Simulation summary

Ta on the Hf site (Ta_{Hf}) in tetragonal Cu₄HfSc₅ (space group P4/mmm) (1 out of 4) was studied in r2SCAN, where its energy of substitution equals 0.35 eV.
Within LDA, I on the S site (I_{S}) in orthorhombic LuSBr (space group Pmmn) (1 out of 8) (remark: doubtful: it includes the strain energy of another functional's geometry) is found to have an energy of substitution of 1.99 eV.
Within SOGGA, Al on the Nb site (Al_{Nb}) in rocksalt NbC (1 out of 27) (remark: doubtful: it includes the strain energy of another functional's geometry) is found to have an energy of substitution of 1.81 eV.
Co on the Pt site (Co_{Pt}) in A15 PtMo₃ (space group Pm3̄n) (1 out of 8) was studied in SCAN+rVV10 (remark: doubtful: it includes the strain energy of another functional's geometry), where its energy of substitution equals 1.13 eV.
Al substituting for Zn (5-fold site) in Sr2PtZn3Ga4 (space group C222) (1 in 9) was studied in BEEF-vdW (remark: doubtful: it includes the strain energy of another functional's geometry), where its energy of substitution equals 0.06 eV.
Hg on the As site (Hg_{As}) (site 1 of 2) in α-As₂Se₃ (1 out of 16) was studied in PET-OMat-S+D3(BJ) (machine-learned potential), where its energy of substitution equals 0.78 eV.
Within MACE-MPA-0 (machine-learned potential), O substituting for N in GaAlNP (space group Pmc21) (1 in 8) is found to have an energy of substitution of -2.72 eV.
Within HSE06, Co substituting for Ru (next to 5 As and 1 P) in Ru2As3P (space group Pm) (1 in 8) (remark: doubtful: it includes the strain energy of another functional's geometry) is found to have an energy of substitution of 0.98 eV.